SevenNet-l3i5 (machine-learned potential) run on Mg3Zn2O5 [C2/m], (100) facet, 13.1 Å film finished: surface energy = 2.24 J/m²
LDA run on CaI2 [Pnnm], (001) surface, 11.4 Å film finished: surface energy = 0.39 J/m²
PBEsol run on ZrTiSi4 [Amm2], (010) facet, 7.2 Å film finished: surface energy = 2.14 J/m²
PBEsol run on Ti4CN [I-4m2], (100) facet, 4.2 Å film finished: surface energy = 2.06 J/m²
PBEsol run on BaSrNF [R3m], (11-20) facet, 3.8 Å film finished: surface energy = 0.52 J/m²
Stillinger-Weber (force field) run on 4H-ZnS, (10-10) facet, 13.3 Å film finished: surface energy = 1.03 J/m²
LDA run on RbGaF4 [I-4m2], (100) facet, 3.7 Å film finished: surface energy = 0.20 J/m²
PET-MAD-S 1.6 (machine-learned potential) run on D022 NbAl3 [I4/mmm], (100) facet, 5.8 Å film finished: surface energy = 2.16 J/m²